Calculated properties

[r2SCAN+rVV10] otherwise clean Si(001)-2×1, with its top three layers of Ge, reaction Cl* + H* → HCl(g) (recombinative desorption) at neighbouring atoms of two dimers in one row (Ge-Cl and Ge-H), surface cell area 2.36 nm²: transition-state interatomic distance of the Cl–H bond made in the reaction = 1.41 Å, d(Ge–H) at the TS (bond cleaved) = 2.09 Å, d(Ge–Cl) at the TS (bond cleaved) = 2.60 Å, lower bound on the magnitude of the imaginary frequency at the transition state = 31 cm^-1
[r2SCAN+rVV10] otherwise H-terminated 4H-SiC(0001) with bilayer steps, reaction SiH2Cl* + H* → SiH2* + HCl(g) (elimination from an adsorbed fragment; the group's Cl leaves with the other site's H, and its Si atom bonds to that site) at two neighbouring atoms of a step's edge (C-SiH2Cl and C-H), surface cell area 2.62 nm² (remark: the reference surface relaxed to a lower form; the saddle covers only part of the step): transition-state interatomic distance of the Cl–H bond made in the reaction = 1.33 Å, transition-state interatomic distance of the Si–C bond made in the reaction = 2.55 Å, d(Si–Cl) at the TS (bond cleaved) = 3.54 Å, d(C–H) at the TS (bond cleaved) = 2.08 Å, lower bound on the magnitude of the imaginary frequency at the transition state = 140 cm^-1
[r2SCAN+rVV10] bare C54-TiSi2(001), etch step HCl(g) → Cl (on 1 Ti) + H (on 1 Si and 1 Ti) (HCl breaking its H-Cl bond), surface unit cell of 1.57 nm² (remark: the surface is metastable, as it has a lower form): r(Cl-H) at the TS, bond broken = 1.30 Å, ν_imag of the transition state (lower bound) = 145 cm^-1
[r2SCAN+rVV10] otherwise H-covered Ge0.875Sn0.125(001)-2×1, strained to the lattice of Ge (−1.9%), reaction Cl* + H* → HCl(g) (recombinative desorption) at neighbouring atoms of two dimers in one row (Ge-Cl and Ge-H), 2.56 nm² cell (remark: one random arrangement of the alloy; the saddle may be that of another motion): transition-state interatomic distance of the Cl–H bond made in the reaction = 1.33 Å, d(Ge–H) at the TS (bond cleaved) = 2.23 Å, d(Ge–Cl) at the TS (bond cleaved) = 5.66 Å, lower bound on the magnitude of the imaginary frequency at the transition state = 18 cm^-1
[r2SCAN+rVV10] H-passivated Si(001)-2×1, except at the reaction site, with a single subsurface P atom just below that site, reaction Cl* + H* → HCl(g) (recombinative desorption) at the two atoms of one dimer (Si-Cl and Si-H), surface cell area 2.36 nm²: transition-state interatomic distance of the Cl–H bond made in the reaction = 1.62 Å, d(Si–H) at the TS (bond cleaved) = 1.71 Å, d(Si–Cl) at the TS (bond cleaved) = 3.37 Å, lower bound on the magnitude of the imaginary frequency at the transition state = 597 cm^-1
[r2SCAN+rVV10] otherwise clean germanium(001)-2×1, strained by −1.5% in-plane, reaction Cl* + H* → HCl(g) (recombinative desorption) at the two atoms of one dimer (Ge-Cl and Ge-H), surface cell area 2.48 nm²: transition-state interatomic distance of the Cl–H bond made in the reaction = 1.43 Å, d(Ge–H) at the TS (bond cleaved) = 2.03 Å, d(Ge–Cl) at the TS (bond cleaved) = 2.61 Å, lower bound on the magnitude of the imaginary frequency at the transition state = 158 cm^-1